{"formula": "additional Ar atom in a-W₂N", "case": "in one cell, at the most stable site, with nearby atoms W 2.63, N 2.65, N 2.70, N 2.70, N 2.77, N 2.80, N 2.85, W 3.04, W 3.09, W 3.26, W 3.30, W 3.32, W 3.33 Å away", "xc": "r2SCAN", "remark": "a most stable site has a host atom moved to another place, and a lower one may have been missed; a learned potential made the glass", "Ar net atomic charge (Bader partitioning) [e]": -0.07, "approximate volume change per added Ar atom [Å³]": 14.3, "largest shift in a host atom's position (one nitrogen atom) [Å]": 2.22}
{"formula": "amorphous Si₅₂N₅₆H₁₆ (a model of Si-rich SiN:H at 13 at.% H concentration)", "case": "one Ar atom, at one cell's lowest site, centred 2.11 Å from the nearest atom of the undisturbed glass, closest contact Ar to H 2.38 Å, at rest", "xc": "r2SCAN+rVV10", "remark": "the glass is a bond-switching model", "atoms-in-molecules (AIM) charge on argon [e]": -0.03, "maximum displacement d_max of any glass atom [Å]": 0.69, "strain energy E_strain of the host glass [eV]": 0.18}
{"formula": "amorphous SiO_x network with stoichiometry x = 1.5 (represented by Si₄₄O₆₆)", "case": "one Ar atom, at one cell's lowest site, centred 3.26 Å from the nearest atom of the undisturbed glass, closest contact Ar to O 3.27 Å, at rest", "xc": "r2SCAN+rVV10", "remark": "the glass is a bond-switching model", "atoms-in-molecules (AIM) charge on argon [e]": 0.00, "maximum displacement d_max of any glass atom [Å]": 0.03, "strain energy E_strain of the host glass [eV]": 0.00}
{"formula": "iridium oxide", "sg": "P4₂/mnm", "case": "Ar at an interstitial site (Arᵢ), most stable site, Ar next to 6 O and 6 Ir", "xc": "r2SCAN", "partial charge on argon from Bader analysis [e]": 0.05, "Bader atomic volume of argon [Å³]": 12.3}
{"formula": "amorphous GeSe", "case": "one Ar atom, at one cell's lowest site, centred 2.74 Å from the nearest atom of the undisturbed glass, closest contact Ar to Se 3.34 Å, at rest", "xc": "r2SCAN+rVV10", "remark": "a learned potential made the glass", "atoms-in-molecules (AIM) charge on argon [e]": -0.05, "maximum displacement d_max of any glass atom [Å]": 0.60, "strain energy E_strain of the host glass [eV]": 0.18}